Calculated properties

16-formula-unit rock-salt MgO cell with 1 Zr on the Mg sublattice and 1 empty Mg site, lowest arrangement found, stress-free, space group I4/mmm by DFT (LDA) (remark: not checked against measurements) -> theoretical band gap 4.88 eV
diffusion of the interstitial F along the (112)[1-10] symmetric tilt grain boundary in C11b MoSi2 by RPBE (remark: not checked against measurements; some host atoms leave their sites in the lowest form; not relaxed in its magnetic state) -> migration barrier (along [11-1]) 1.44 eV, migration barrier in the easiest direction minus the bulk's 1.15 eV, migration barrier in the easiest direction minus the bulk's, plus the segregation energy -1.86 eV
ZnO, Cu_Zn–Mg_Zn, charge +1, spin 1, about C1 symmetry, nucleus: O with 1 Cu at 1.89 Å, 1 Mg at 1.97 Å and 2 Zn at 2.03 to 2.04 Å, 1.89 Å from the atom with the most spin by DFT-HSE06 (remark: the sign means little, as η is near 1) -> quadrupole coupling eQVzz/h of ¹⁷O 3.17 MHz, field-gradient asymmetry η 0.94
gaseous TiCpBr3, name: tribromo(cyclopentadienyl)titanium by r2SCAN-D4//ωB97X-D3(BJ) (remark: not checked against measurements; this method's vertical and adiabatic electronic energies are in an impossible order, so at least one is poor) -> vertical ionization energy 8.91 eV, adiabatic ionization energy 9.14 eV